DFT results

We ran G0W0 from r²SCAN on LuBeGe [P-6m2] and found that its lifetime of electrons at 2 eV by G0W0 is 8.4 fs, its inelastic mean free path of electrons at 2 eV by G0W0 is 6.0 nm, its inelastic mean free path of electrons at 5 eV by G0W0 is 1.5 nm, its lifetime of holes at 2 eV by G0W0 is 7.2 fs and its inelastic mean free path of holes at 2 eV by G0W0 is 4.4 nm.

When hexagonal YZnSn [P63/mmc, #194] is calculated with G0W0 from r²SCAN, the lifetime of electrons at 2 eV by G0W0 is 8.7 fs, the inelastic mean free path of electrons at 2 eV by G0W0 is 4.7 nm, the inelastic mean free path of electrons at 5 eV by G0W0 is 1.1 nm, the lifetime of holes at 2 eV by G0W0 is 8.3 fs and the inelastic mean free path of holes at 2 eV by G0W0 is 4.6 nm.

When tetragonal Ni3P (trinickel phosphide) [I-4, #82] is calculated with G0W0 from r²SCAN, the lifetime of electrons at 2 eV by G0W0 is 5.9 fs, the inelastic mean free path of electrons at 2 eV by G0W0 is 1.6 nm, the inelastic mean free path of electrons at 5 eV by G0W0 is 0.9 nm, the lifetime of holes at 2 eV by G0W0 is 2.3 fs and the inelastic mean free path of holes at 2 eV by G0W0 is 0.1 nm.

We ran G0W0 from r²SCAN on CaCu2Sn2 [C2/m] and found that its lifetime of electrons at 2 eV by G0W0 is 14.7 fs, its inelastic mean free path of electrons at 2 eV by G0W0 is 8.0 nm, its inelastic mean free path of electrons at 5 eV by G0W0 is 1.2 nm, its lifetime of holes at 2 eV by G0W0 is 8.3 fs and its inelastic mean free path of holes at 2 eV by G0W0 is 3.6 nm.

We ran G0W0 from r²SCAN on L12 Ni3Ge [Pm-3m] and found that its lifetime of electrons at 2 eV by G0W0 is 7.4 fs, its inelastic mean free path of electrons at 2 eV by G0W0 is 7.0 nm, its inelastic mean free path of electrons at 5 eV by G0W0 is 1.86 nm, its lifetime of holes at 2 eV by G0W0 is 2.2 fs and its inelastic mean free path of holes at 2 eV by G0W0 is 0.4 nm.

We ran G0W0 from r²SCAN on Ti4SiN3 [P63/mmc] and found that its lifetime of electrons at 2 eV by G0W0 is 3.3 fs, its inelastic mean free path of electrons at 2 eV by G0W0 is 0.7 nm, its inelastic mean free path of electrons at 5 eV by G0W0 is 0.3 nm, its lifetime of holes at 2 eV by G0W0 is 5.9 fs and its inelastic mean free path of holes at 2 eV by G0W0 is 3.3 nm.

When hexagonal V2GaC [P63/mmc, #194] is calculated with G0W0 from r²SCAN, the lifetime of electrons at 2 eV by G0W0 is 3.17 fs, the inelastic mean free path of electrons at 2 eV by G0W0 is 0.7 nm, the inelastic mean free path of electrons at 5 eV by G0W0 is 0.5 nm, the lifetime of holes at 2 eV by G0W0 is 6.3 fs and the inelastic mean free path of holes at 2 eV by G0W0 is 1.6 nm.

When monoclinic SrRh4Si3 [P21/m, #11] (start: r²SCAN) is calculated with G0W0 from r²SCAN, the lifetime of electrons at 2 eV by G0W0 is 7.8 fs, the inelastic mean free path of electrons at 2 eV by G0W0 is 2.9 nm, the lifetime of holes at 2 eV by G0W0 is 5.9 fs, the inelastic mean free path of holes at 2 eV by G0W0 is 0.8 nm and the inelastic mean free path of electrons at 5 eV by G0W0 is 0.9 nm.